{"formula": "Sn at the coincidence interface of Ir(111) with Si-terminated 3C-SiC(111)", "case": "most stable site, one solute atom per 0.77 nm², matched at 4:3 surface cells, rotated by 30°, SiC strained by 1.9% and 1.9%", "xc": "r2SCAN", "remark": "an idealized interface, with no sites tried inside the SiC", "solute-to-nearest-Ir distance for the Sn solute [angstrom]": 2.65, "solute-to-nearest-C distance for the Sn solute [angstrom]": 2.81, "solute-to-nearest-Si distance for the Sn solute [angstrom]": 3.00, "Q_Bader(Sn solute) [e]": 1.11, "magnetic moment of the Sn solute (Hirshfeld) [Bohr magnetons]": 0.00, "Voronoi volume of the Sn solute [Å^3]": 15.5}